Computed values

formula  space group  case  functional  remark  result
Ag2Pd4La  No. 139  neutral lanthanum-site vacancy (V_La), 28-atom simulation cell  SOGGA  doubtful: the average over energy may be far from the value at the Fermi level itself, and can even change the other way  density of states N(E) averaged over approximately EF ± 0.4 eV 0.572 states/eV per atom
In3Se2S2  No. 12  (001) surface plane, 19.9 Å thick layer  GGA-PBEsol  -  density of states N(E) averaged over approximately EF ± 0.2 eV 0.207 states/eV per atom
ZnRb2AsH  No. 11  (010) surface plane, 8.4 Å thick layer  PET-OMat-S (machine-learned potential)  -  surface energy 0.34 J/m^2
InGa3N2As2  R3m  -  r2SCAN meta-GGA  without LO-TO splitting  highest-frequency Γ mode without LO–TO splitting 620 cm^-1
Ti2ScN2  No. 71  (010) surface plane, 10.3 Å thick layer  vdW-DF2  -  density of states N(E) averaged over approximately EF ± 0.2 eV 0.738 states/eV per atom
Sn2Pd6Si  No. 189  -  GGA-PBEsol  -  volume 15.8 Å3/atom
ZnZr3O  No. 63  -  SevenNet-0 (machine-learned potential)  -  E_form -1.07 eV/atom
Al4Ni2RhIr  No. 123  (110) surface plane, 4.1 Å thick layer  HSE06 hybrid DFT  doubtful: it includes the strain energy of another functional's geometry  surface energy 1.98 J/m^2
CuPt5Mg4  No. 123  -  N12  -  density of states N(E) averaged over approximately EF ± 0.2 eV 0.252 states/eV per atom
MgPb7Se8  P-1  -  optPBE-vdW  -  computed max. energy gap near EF 0.640 eV; computed energy separation between the highest filled and lowest empty states 0.640 eV
SnPb2MgSe4  No. 12  (010) surface plane, 10.4 Å thick layer  PET-MAD-S 1.6 (machine-learned potential)  -  surface energy 0.43 J/m^2
SrBa3O8  No. 71  -  GGA-PBEsol  -  E_form -1.97 eV/atom